First-principles data

Task: estimate the HSE06 result for gallium on the zinc site (GaZn) (site 2 of 2) in ZnHgCdTe3 in P3m1, #156 (1 out of 8).
Answer: theoretical widest gap near the Fermi level 0.317 eV and theoretical gap between filled and empty levels 0.000 eV

Q: What does r2SCAN give for the (110) surface of NbCoGe in F-43m (18.0 Å film)?
A: The mean distance to the nearest neighbour is 2.413 Å, the distance between the film's outermost nuclei is 16.09 Å and the shortest distance between two atoms is 2.329 Å.

Task: estimate the HSE06 result for a neutral F vacancy (site 3 of 3) in AgRhF5 in C2/c (28-atom cell, from the pure elements) (remark: doubtful: it includes the strain energy of another functional's geometry).
Answer: defect formation energy 2.48 eV

Q: What does r2SCAN give for a neutral Zn-on-Mg antisite in MgAu2ZnAl in P3m1 (30-atom cell, from the pure elements)?
A: The defect formation energy is 0.70 eV.

Q: What does N12 give for zinc on the nickel site (ZnNi) (next to 4 Al and 8 Ni) in AlNi6Zr in P4/mmm, #123 (1 out of 24)?
A: The density of states within about 0.4 eV of the Fermi level is 0.384 states/eV per atom.

Task: estimate the PBEsol+DMFT result for chlorine on the oxygen site (ClO) (site 1 of 3) in Ni3La4O8 in Fmmm, #69 (1 out of 16).
Answer: largest lasting moment of a d shell in the paramagnet 0.649 μB and largest instantaneous moment of a d shell 1.050 μB

Task: estimate the PBEsol result for a neutral vacant scandium site (VSc) in AgPt2Sc in I4/mmm, #139 (pure-element reservoirs, 32-atom supercell).
Answer: defect formation energy 4.60 eV

Q: What does r2SCAN give for iron on the vanadium site (Fe_{V}) in Ir3V in Pm-3m, #221 (1 out of 8)?
A: The lattice constant a is 3.810 Å, the mean distance from the doped site to its 12 nearest neighbours is 2.713 Å and the change in volume per atom is 0.022 %.

Q: What does r2SCAN+rVV10 give for Rh3Ru in I4/mmm, #139?
A: The density of states within about 0.2 eV of the Fermi level is 1.189 states/eV per atom and the mean Fermi velocity is 5.016 10⁵ m/s.

Task: estimate the MACE-MPA-0 (machine-learned potential) result for Zn3CdSe2Te2(010) in Cm, #8 (d_slab = 4.2 Å).
Answer: surface energy 0.17 J/m²

Task: estimate the PBEsol result for SnHgAg2S3Te(010) in Cm, #8 (d_slab = 4.1 Å).
Answer: theoretical smallest direct gap 1.069 eV

Task: estimate the HSE06 result for the (11-20) surface of BaFeTeO6 in P312 (10.2 Å film).
Answer: largest spin moment on one atom 3.415 μB

Q: What does HSE06 give for Mg2Pb3Se3S2 in Imm2?
A: The onset of strong absorption (10 per μm) is 2.372 eV, the reflectance at 589 nm is 35.81 %, the refractive index at 589 nm is 3.971, the extinction coefficient at 589 nm is 0.190, the refractive index at 193 nm is 1.492 and the extinction coefficient at 193 nm is 1.763.

Q: What does r2SCAN+SOC give for niobium on the tantalum site (NbTa) (site 1 of 2) in AlTa3B8 in P6/mmm, #191 (1 out of 12) (remark: doubtful: it includes the strain energy of another functional's geometry)?
A: The substitution energy is -0.25 eV.

Task: estimate the r2SCAN+SOC result for a neutral indium-on-antimony antisite defect (InSb) in InPd6Sb in P4/mmm, #123 (pure-element reservoirs, 32-atom supercell) (remark: doubtful: it includes the strain energy of another functional's geometry).
Answer: defect formation energy -0.13 eV

Q: What does HSE03 give for the (100) surface of InBi3Te4 in I4/mmm (9.6 Å film) (remark: doubtful: it includes the strain energy of another functional's geometry)?
A: The surface energy is 0.17 J/m².

Task: estimate the r2SCAN+D3(BJ)-ATM+SOC result for Cu6La2P3 in P31m, #157.
Answer: density of states within about 0.4 eV of the Fermi level 0.403 states/eV per atom

Q: What does N12 give for B2 IrYb?
A: The energy of formation is -0.35 eV per atom.

Q: What does LDA give for a freestanding sheet of PbGeI4 in C2/m, #12 (N = 3 layers)?
A: The electron affinity is 4.28 eV.

Q: What does WC give for Bi2Ba4S(001) in C2/m, #12 (d_slab = 8.4 Å)?
A: The ionization potential is 2.39 eV.

Task: estimate the r2SCAN+rVV10 result for chlorine on the oxygen site (ClO) (site 1 of 2) in Ni4CaO8 in R-3m, #166 (1 out of 16).
Answer: net spin moment of the cell 5 μB and largest spin moment on one atom 1.659 μB

Q: What does HSE06 give for cadmium on the aluminum site (CdAl) in AlNb4C2 in Cmcm, #63 (1 out of 4)?
A: The density of states within about 0.4 eV of the Fermi level is 0.338 states/eV per atom.

Task: estimate the BLYP result for germanium on the nitrogen site (GeN) in Zr2N2Se in P63/mmc, #194 (1 out of 16) (remark: doubtful: the moment doesn't fit the electron count, so bands are partly filled on this k-mesh).
Answer: theoretical widest gap near the Fermi level 0.451 eV and theoretical gap between filled and empty levels 0.000 eV

Task: estimate the MACE-MPA-0 (machine-learned potential) result for AgNiCoSb4 in C2/m, #12.
Answer: volume 21.1 Å³ per atom